First-principles data

ωB97X-D3(BJ) predicts that the gas-phase reaction Ru(tmm)(CO)2 + Si(NH2)(OSiH3)3 → RuH(NHSi(OSiH3)3)(tmm)(CO)2 (second reactant: a molecular model of an amino group on oxide; surface modeled: silicon oxynitride; tmm: trimethylenemethane) (remark: a species has a lower, rearranged form; a species is a high-lying triplet, not what would really form) has a Hirshfeld charge on the Ru in the product of 0.35 e.
transition-state theory on HSE06-D3(BJ)//r2SCAN+rVV10 gives the reaction MoF6 → MoF5* + F* (with one of the surface's O pulled off it and onto the Mo in the product's settled form) on fluorine-functionalized amorphous HfO₂ at a coverage of 6.7 F/nm² (1.19 nm² cell, gas at 10 Pa) (remark: r2SCAN+rVV10 missed its lab check on sticking probabilities; includes a rearrangement of the surface; one patch of a glass that a learned potential made; the product can fall back, so it assumes a further step that takes 1 s; the slab has a lower form) a log10 of the net rate per site in s⁻¹, ignoring competing reactions (150 °C) of 4.2, a log10 of the net rate per site in s⁻¹, ignoring competing reactions (250 °C) of 4.2, a log10 of the net rate per site in s⁻¹, ignoring competing reactions (350 °C) of 4.2 and a log10 of the net rate per site in s⁻¹, ignoring competing reactions (450 °C) of 3.9.
DFT (PBEsol) gives randomly placed C atoms on N sites in TiN (space group Fm-3m) (12.0 per 100 lattice sites, or 24% of the N sites) a density of 5.39 g/cm³ and a volume change from the perfect crystal with as many sites (uncertain by 0.5 points or more) of 1.4 %.
LAK on r2SCAN geometries predicts that a Ga atom (bonded to 5 O; 3.84 Å from the defect) at an O vacancy holding one H (charge +1; as H on metal; the missing O was bonded to 1 Ga and 3 Zn; nearest metals Ga at 1.7 Å, Zn at 2.1 Å, Zn at 2.1 Å, Zn at 2.3 Å and Ga at 3.0 Å) in amorphous mixed oxide of indium, gallium and zinc in the atomic proportions 1:3:2 (remark: such values missed their lab check; a learned potential made the glass) has a quadrupole coupling C_Q of ⁷¹Ga of -19.3 MHz.
rev-vdW-DF2 predicts that NH₂NH on F/Rh(111) at an F precoverage of 9.9 atoms/nm² (1.01 nm² cell) (remark: this method missed its lab check on clean surfaces) has a formation energy (against NH3(g) and H2(g)) of -0.35 eV and a change in adsorption energy from the clean surface (positive if weaker) of -0.79 eV.
HSE06 hybrid DFT predicts that an O vacancy (charge +1; the missing O was bonded to 2 Ga and 1 Zn; nearest metals Ga at 1.7 Å, Ga at 2.2 Å, Ga at 3.1 Å, Zn at 3.3 Å and Zn at 3.4 Å) in amorphous mixed oxide of indium, gallium and zinc in the atomic proportions 1:1:2 (remark: not checked against measurements; a learned potential made the glass) has an energy relative to the mean of the two neighbouring charge states (positive if this form is never stable) of 1.10 eV.
r2SCAN+rVV10 predicts that a surface Si atom (bonded to H and 3 Si; 0.5 Å below the adsorbate-free surface's top heavy atom) beside reacted B2H6 (rearranged) on pristine p(2×2)-reconstructed Si(100) with buckled dimers (coverage 0.85 per nm²) (remark: other products may be lower) has a bond length Si-H of 1.65 Å, a shortest bond length Si-Si of 2.35 Å and a longest bond length Si-Si of 2.37 Å.
r2SCAN on r2SCAN+rVV10 geometries gives a surface Si atom (bonded to O and 2 C, and to O of the adsorbate; 1.4 Å below the adsorbate-free surface's top heavy atom) beside reacted EtCOOH (turned into C4H9O2 (with CH3 from the slab, on Si)) on α-cristobalite SiO₂(101) with OSiMe3 and OH coverages of 2.4 and 2.4 nm⁻² (coverage 0.61 per nm²) (remark: one of several forms of this termination; other products may be lower) a Bader charge of Si (ground state) of 3.00 e and a Bader charge of Si (with the core hole, counting its charge) of 2.59 e.
r2SCAN with semicore states predicts that an O atom (bonded to 2 Ga and 1 Zn at 1.89 to 2.02 Å) in amorphous InGaZnO4 (cooled at 270 K/ps) (defect-free, quenched sample 8) (remark: such values missed their lab check; a learned potential made the glass) has a quadrupole coupling C_Q of ¹⁷O of 4.89 MHz.
r2SCAN+rVV10//rev-vdW-DF2 predicts that the decomposition of *CCHCHCHC to *CHCHCHC and *C on N-modified Ru(0001) (N adatom coverage 3.9 nm⁻²) (1.02 nm² cell) (remark: not checked against measurements; the layer rearranges into a higher form than its reference, and a lower one may exist; the search may have missed a lower arrangement of the layer) has a reaction energy (each species adsorbed separately) of 1.05 eV.
rev-vdW-DF2//r2SCAN+rVV10 gives the reaction Mo(MeCp)(CO)2(NO) → O* + C8H7MoNO2* (Mo(MeCp)(CO)2(NO) = dicarbonyl(methylcyclopentadienyl)(nitrosyl)molybdenum) at a full inhibitor layer of acetic acid (bound by AcOH → C2H3O2* + ½ H2; 7.4 per nm²), less one molecule per cell, on clean W(110) surface (1.48 nm² cell) (remark: not checked against measurements) a transition-state energy (relative to the separated reactants) of 1.43 eV and an activation barrier (from the adsorbed state) of 1.85 eV.
LAK on r2SCAN geometries gives an In atom (bonded to 5 O; 3.95 Å from the defect) at interstitial H (charge -1; as H on metal; nearest metals In at 1.8 Å, In at 2.1 Å, In at 3.1 Å, In at 3.5 Å and In at 3.7 Å) in amorphous In-Ga oxide (In:Ga = 3:1) (remark: such values missed their lab check, which had only other elements; a learned potential made the glass; usually not the lowest form at this charge) a quadrupole coupling C_Q of ¹¹⁵In of 234 MHz.
PBEsol + defect scattering theory gives Mg on Al's site in Al (space group Fm-3m) a residual resistivity in the dilute limit of 0.457 μΩ cm per at.%.
scalar-relativistic LDA predicts that a single gas-phase pair of neutral Sc and Sn atoms (lowest electronic state found, relative to the separate atoms) (remark: not checked against measurements) has an interaction energy (1.2 Å apart) of 70.72 eV, an interaction energy (1.3 Å apart) of 47.01 eV, an interaction energy (1.4 Å apart) of 30.96 eV, an interaction energy (1.5 Å apart) of 19.85 eV, an interaction energy (1.6 Å apart) of 12.43 eV and an interaction energy (1.8 Å apart) of 4.054 eV.
r2SCAN meta-GGA predicts that WSi₂ (space group #139) (C11b structure, under a constant hydrostatic tension of 2 GPa, in shear on (110) along [1-11], other stresses relaxed, stress and strain counted from the hydrostatic state) has a strain enthalpy (at 21% shear strain) of 312.2 meV/atom, a strain enthalpy (at 24.5% shear strain) of 398.3 meV/atom and a strain enthalpy (at 28% shear strain) of 483.3 meV/atom.
r2SCAN+rVV10 gives the reaction P-O + HCl → P-Cl + H-O of one molecule with one P-O bond in Si₃₂P₄O₇₄ model of phosphosilicate glass with one phosphorus atom per eight silicon atoms (at one 1.6 Å bond picked for a low transition state, with the attacked P bonded to 4 O, and the leaving O to 2 P at an angle of 133° to the bond, at the transition state) (remark: the glass is a bond-switching model; other bonds change too; the highest of 2 saddles; a higher saddle may lie on the way) a distance from the attacked P to the leaving O of 2.37 Å, a distance from the attacked P to the molecule's Cl of 1.97 Å, a distance from the molecule's Cl to the transferred H of 3.16 Å and a distance from the leaving O to the transferred H of 1.55 Å.
r2SCAN meta-GGA gives the polar Pca2₁ phase of Hf₀.₅Zr₀.₅O₂ with 6.25 cat.% Mg and compensating vacancies on 3.12% of O sites ((001) film at +2% biaxial strain, one quasi-random Hf15Zr15Mg2O62 cell, single domain, axis 1 the long one and 3 along the polarization as counted from fluorite) (remark: not checked against measurements) an elastic constant C44 of 71 GPa, an elastic constant C55 of 56 GPa and an elastic constant C66 of 82 GPa.
rev-vdW-DF2 gives the dissociation of adsorbed SiHN(CH₃)₂ into adsorbed SiN(CH₃)₂ and H on Mo(321) (remark: not checked against measurements) a reaction energy (each species adsorbed separately) of -0.60 eV.
transition-state theory on ωB97M-V//r2SCAN+rVV10 gives bis(ethylcyclopentadienyl)ruthenium adsorbed on a full inhibitor layer of (dimethylamino)trimethylsilane (bound by SiMe3(NMe2) + H* → SiC3H9* + C2H7N; 2.0 per nm²) on OH- and NH-terminated β-Si₃N₄(0001) (6.0 OH/nm², 6.0 NH/nm²) (1.50 nm² cell) (remark: not checked against measurements; the slab has a lower form; with estimated vibrations) a log10 of the rate constant of molecular desorption in s⁻¹ (150 °C) of 10.8 and a log10 of the rate constant of molecular desorption in s⁻¹ (250 °C) of 12.2.
r2SCAN+rVV10 gives wurtzite AlN with Zn on 8.33% of the cation sites and Ti on 8.33% of the cation sites ((0001) film at -1% biaxial strain, one quasi-random Al40Zn4Ti4N48 cell) (remark: this method missed its lab check) an electromechanical coupling kt² of 6.1 %.
r2SCAN meta-GGA gives polar orthorhombic ZrO₂ (space group 29) with a cation-site Ti fraction of 12.5% ((111) film at 0% biaxial strain, one quasi-random Zr28Ti4O64 cell, single domain, axis 1 the long one and 3 along the polarization as counted from fluorite) (remark: not checked against measurements) an elastic constant C44 of 78 GPa, an elastic constant C55 of 57 GPa and an elastic constant C66 of 103 GPa.
LAK on r2SCAN geometries gives an H atom (neighbours Ga at 1.71 Å (which has 4 O), Zn at 1.77 Å (4 O); nearest O at 2.35 and 2.41 Å) at interstitial H (charge -1; as H on metal; nearest metals Ga at 1.7 Å, Zn at 1.8 Å, Ga at 2.2 Å, Ga at 2.6 Å and In at 3.5 Å) in amorphous In-Ga-Zn oxide (In:Ga:Zn = 1:3:6) (remark: such values missed their lab check, which had only other elements; a learned potential made the glass; usually not the lowest form at this charge) a quadrupole coupling C_Q of ²H of 0.056 MHz and a field-gradient asymmetry η of 0.24.
rev-vdW-DF2//r2SCAN+rVV10 predicts that a neutral Al atom on Si's site in unpassivated, adsorbate-free Si(001) surface, 2×1 (2.36 nm² cell) (remark: r2SCAN+rVV10 missed its lab check; may include the trapping of the dopant's carrier) has a segregation energy from the ninth atomic layer to the top atomic layer (negative if favourable) of -1.07 eV, a segregation energy from the ninth atomic layer to the second atomic layer (negative if favourable) of -0.59 eV, a segregation energy from the ninth atomic layer to the third atomic layer (between the dimer rows) (negative if favourable) of -0.39 eV, a segregation energy from the ninth atomic layer to the fourth atomic layer (between the dimer rows) (negative if favourable) of -0.22 eV and a segregation energy from the ninth atomic layer to the sixth atomic layer (negative if favourable) of -0.02 eV.
r2SCAN+rVV10//rev-vdW-DF2 gives the ε-TaN(10-11) surface reaction TaCl₂(ad) + H(ad) → TaCl(ad) + HCl(ad) (N termination) (remark: the same calculation in rev-vdW-DF2 missed its lab check; freeing the products takes more than this barrier; probably too high; only an estimate, as no saddle converged; a reactant or product has no intact minimum) an activation barrier from the separately adsorbed reactants of 3.17 eV.